monoclinic ordered ScSbSe0.5S2.5 (space group Pm)
functional: r2SCAN+rVV10
cell volume per atom: 23.8 Å³ per atom

orthorhombic Pd2B(010) (space group Pnnm), film thickness 10.2 Å
functional: DFT (PBEsol)
density of states N(E) averaged over approximately E_F ± 0.2 eV: 0.292 states/eV per atom

tetragonal HfPd2Ag (space group P4/mmm), neutral interstitial hydrogen, 32-atom supercell, elemental reference states
functional: hybrid DFT (HSE06)
remark: doubtful: it includes the strain energy of another functional's geometry
E_form: 0.35 eV

RbGaPH (space group P3m1)
functional: r2SCAN+D3(BJ)
E_form: -0.49 eV per atom

tetragonal BaRhGe3(100) (space group I4mm), film thickness 6.8 Å
functional: r2SCAN+D3(BJ)-ATM
density of states N(E) averaged over approximately E_F ± 0.2 eV: 0.492 states/eV per atom

tetragonal ScPd5In2 (space group I4/mmm), neutral scandium-on-indium antisite, calculated in a cell of 32 atoms
functional: hybrid DFT (HSE06)
density of states N(E) averaged over approximately E_F ± 0.4 eV: 0.249 states/eV per atom

cubic TiNbWAl (space group F-43m)
functional: PET-OMat-S (machine-learned potential)
G_H: 48.53 GPa
E_VRH: 132.8 GPa
elastic modulus C11: 204.9 GPa
elastic modulus C12: 150.4 GPa
elastic modulus C44: 71.41 GPa
Poisson's ratio (Voigt–Reuss–Hill average): 0.369

double perovskite LiLa2ReO6
functional: DFT (PBEsol)
density of states N(E) averaged over approximately E_F ± 0.4 eV: 0.376 states/eV per atom
spin polarisation near the Fermi level: 76.39 %
maximum local spin moment: 0.964 μ_B

rhombohedral NaLuSe2(11-20) (space group R-3m), film thickness 10.0 Å
functional: sX-LDA
E_vac − E_CBM: 3.06 eV

Nb9SeS8 (space group R3m), close pair
functional: PET-OMAD-S (machine-learned potential)
defect pairing energy (negative when pairing is favourable): -0.052 eV

triclinic FrGaSSe (space group P-1)
functional: DFT (r2SCAN)
E_form: -1.18 eV per atom

rhombohedral CsCaN3O6 (space group R3), neutral vacant calcium site, calculated in a cell of 44 atoms
functional: DFT (r2SCAN)
mean radial shift ⟨Δr⟩ of the defect's first neighbours (negative if inward): 0.025 angstrom
maximum host-atom displacement Δr_max: 0.201 angstrom

Sr2PbSnO6 (space group P21/c), (010) surface, 8.8 Å film
functional: DFT (r2SCAN)
E_vac − E_CBM: 4.97 eV

trigonal ordered Mg0.375Zn0.625S0.625Te0.375 (space group P3m1), arsenic incorporated on the sulfur sublattice (site 5 of 5), 1 of 15 replaced
functional: r2SCAN+D3(BJ)-ATM
energy of substitution: 2.18 eV

CaNi8 (space group I4/mmm), neutral H interstitial, 27-atom cell
functional: DFT (PBEsol)
density of states N(E) averaged over approximately E_F ± 0.4 eV: 1.501 states/eV per atom
spin polarisation near the Fermi level: -51.54 %
total magnetic moment per cell: 10.41 μ_B
maximum local spin moment: 0.541 μ_B

tetragonal HfTa2N(100) (space group P4/nmm), film thickness 6.5 Å
functional: DFT (r2SCAN)
work function: 3.81 eV

monoclinic PdAu2Cu2Zn2 (space group C2/m)
functional: DFT (r2SCAN)
cell volume per atom: 14.4 Å³ per atom

tetragonal Hf2ZrIn4 (space group P4/mbm)
functional: PET-MAD-S 1.6 (machine-learned potential)
Θ_D (elastic): 256.1 K

BeP2 (space group C2/c)
functional: r2SCAN+rVV10
E_form: -0.40 eV per atom

tetragonal ScAg8(110) (space group I4/mmm), film thickness 18.3 Å
functional: HISS
density of states N(E) averaged over approximately E_F ± 0.2 eV: 0.361 states/eV per atom

cubic PdTl2Br6 (space group Fm-3m)
functional: DFT (PBEsol)
remark: doubtful: the gap is so narrow that the bands may be inverted
effective mass of electrons: 0.30 m_e

monoclinic NaRuBi2O6(001) (space group P2_1/c), film thickness 12.0 Å
functional: DFT (PBEsol)
remark: not the ground state
work function: 4.10 eV

cubic Cr12CoRu3 (space group Fm-3)
functional: DFT (r2SCAN)
density of states N(E) averaged over approximately E_F ± 0.4 eV: 1.213 states/eV per atom
formation energy referenced to the Pm-3n phases of Cr3Ru and Cr3Co: 11.77 meV/atom

monoclinic AgAuP2O4 (space group Pm)
functional: OFR2
theoretical bandgap: 0.15 eV

cubic ordered Al0.75In0.25N (space group Pm-3m)
functional: PBEsol+D3(BJ)
remark: doubtful: it includes the strain energy of another functional's geometry
formation energy referenced to the Fm-3m phases of InN and AlN: 249.6 meV/atom

tetragonal V2TiGa2 (space group P4/mbm)
functional: hybrid DFT (HSE06)
cell volume per atom: 14.5 Å³ per atom

trigonal Hf2SnS6 (space group P-31m), freestanding sheet, N = 3 layers
functional: HSE06+D3
theoretical bandgap: 1.61 eV

trigonal Sn2GeSeTe2 (space group P3m1), phosphorus incorporated on the selenium sublattice (next to 6 Sn), 1 of 6 replaced
functional: DFT (PBEsol)
energy of substitution: 0.85 eV

rhombohedral KBiSSe(11-20) (space group R3m), film thickness 4.2 Å
functional: HSE12s
theoretical bandgap: 2.90 eV

rhombohedral ordered In0.4Al0.6P0.6Sb0.4 (space group R3m), cadmium incorporated on the indium sublattice (next to 1 P and 3 Sb), 1 of 8 replaced
functional: AM05
remark: doubtful
total magnetic moment per cell: 0.136 μ_B
maximum local spin moment: 0.012 μ_B

Cs4Au2Cu2TeSe2S (space group P1)
functional: DFT (PBEsol)
remark: doubtful: it relaxed to a cell whose proportions differ from the given one's by over 8%
E_form: -0.70 eV per atom

trigonal TaWN (space group P3m1), neutral vacant nitrogen site, calculated in a cell of 27 atoms
functional: DFT (r2SCAN)
mean radial shift ⟨Δr⟩ of the defect's first neighbours (negative if inward): -0.085 angstrom
maximum host-atom displacement Δr_max: 0.117 angstrom